crystal	space group	case	functional	remark	result
a regular O atom near the interface of amorphous SiO2 on amorphous InGaZnO4	-	0.1 Å into the amorphous SiO2 from interface 2, total charge +1, reaction: O-H → H on another O, sought towards the channel's middle	r2SCAN + transition-state theory with a kT/h prefactor	one path at one site in one model; not checked against measurements	log10 of the zero-point-energy-corrected forward reaction frequency in Hz (s⁻¹) at 125 °C 3.4; log10 of the zero-point-energy-corrected forward reaction frequency in Hz (s⁻¹) at 400 °C 7.5; log10 of the ZPE-corrected reverse rate constant in s⁻¹ at 125 °C -3.3; log10 of the ZPE-corrected reverse rate constant in s⁻¹ at 400 °C 3.5
pristine Rh(111)	-	surface Rh atom (bonded to 9 Rh, and to Mg of the adsorbate; level with the adsorbate-free surface's top heavy atom; one of 2 alike) beside intact adsorbed MgCp2, coverage 1.01 per nm²	RPBE ΔSCF on r2SCAN+rVV10 geometries	its lab check passed, but had no case like this; partly dissociated, with a bond stretched by over 18%; at best metastable, as a reacted form is lower	Rh 3d5/2 binding energy (referenced to the Fermi level, calibrated to one measured line) 306.72 eV; Rh 3d5/2 chemical shift referenced to the substrate's own Rh 3d5/2 line -0.50 eV
gas-phase reaction of RhCl(CO)$_2$ with H$_2$ giving the oxidative-addition product RhH$_2$Cl(CO)$_2$	-	-	transition-state theory with Eckart tunneling on CCSD(T)//ωB97X-D3(BJ)	the same calculation in ωB97M-V missed its lab check on rates; overstated, as the saddle lies below the reactants; may be far slower at low pressure; its basis overbinds saddles with such heavy atoms, so the barrier is probably too low	log10(k$_∞$/cm³ molecule⁻¹ s⁻¹) at 100 °C -8.8; log10(k$_∞$/cm³ molecule⁻¹ s⁻¹) at 200 °C -9.0; log10(k$_∞$/cm³ molecule⁻¹ s⁻¹) at 300 °C -9.4; log10(k$_∞$/cm³ molecule⁻¹ s⁻¹) at 400 °C -9.7
InGaZnO$_4$ in the amorphous state	-	Zn atom (neighbours O at 1.97, 2.00, 2.05 and 2.11 Å; nearest metal In at 2.98 Å; 1.86 Å from the defect) at an O vacancy (charge +2; the missing O was bonded to 1 In, 1 Ga and 2 Zn; nearest metals Zn at 1.9 Å, Ga at 2.4 Å, Zn at 2.5 Å, In at 2.6 Å and Ga at 3.4 Å)	LAK ΔSCF on r2SCAN geometries	not checked against measurements; a learned potential made the glass; includes a lasting rearrangement of the glass; without the cell's charged background, about 0.2 eV higher per unit of positive charge	Zn 2p core-level shift (CLS) from the mean Zn binding energy in the pristine film 0.57 eV
the reaction C2H5* + O* → CH3CH* + OH* on Ru(10-15)	-	-	RPBE//rev-vdW-DF2	not checked against measurements	reaction energy relative to isolated adsorbed species, without coadsorbate interactions 0.10 eV
orthorhombic YOsB$_4$	#55	r2SCAN structure, axes c < a < b	DFT-r2SCAN	-	ballistic-limit conductance per cross-sectional area, current crossing the (001) plane 0.215 ×10¹⁵ S/m²; ballistic-limit conductance per cross-sectional area, current crossing the (100) plane 0.272 ×10¹⁵ S/m²; ballistic-limit conductance per cross-sectional area, current crossing the (010) plane 0.258 ×10¹⁵ S/m²; ballistic-limit conductance per cross-sectional area, current crossing the (110) plane 0.270 ×10¹⁵ S/m²; ballistic-limit conductance per cross-sectional area, current crossing the (101) plane 0.242 ×10¹⁵ S/m²; ballistic-limit conductance per cross-sectional area, current crossing the (011) plane 0.225 ×10¹⁵ S/m²
a free-standing (010) film of 6 cation layers cut from polar orthorhombic (Pca21) ZrO2	-	polar axis c, at -3% biaxial strain, bare	HSE06 on r2SCAN+rVV10 geometries	not checked against measurements; the k-mesh can miss a band edge	electron affinity from the bulk band edge for the surface with the higher vacuum level 3.08 eV; χ (bulk CBM, lower-E$_{vac}$ side) 3.03 eV
the aqueous equilibrium [AgI2]⁻ + I⁻ ⇌ [AgI3]²⁻	-	-	DLPNO-CCSD(T)/CBS//B3LYP-D4 plus ωB97M-V/SMD solvation with no outer waters	the same calculation in ωB97M-V/SMD missed its lab check; the method's mean absolute error on like measurements is 9.5 log units	log10 K$_{assoc}$ at T = 25 °C 0.0